* interstitial O near the interface of SiO2 on Si0.5Ge0.5(001) strained to Si, 1.7 Å into the Si0.5Ge0.5 from interface 1, bonded to 2 Si at charge 0, bonded to 3 Si at charge -2: TASK (remark: one site in one model; one charge is only metastable; its depth differs with its charge; the same calculation in HSE06 missed its lab check) transition level above valence band of Si0.5Ge0.5 (0/-1) 4.74 eV, transition level above valence band of Si0.5Ge0.5 (0/-2) 2.56 eV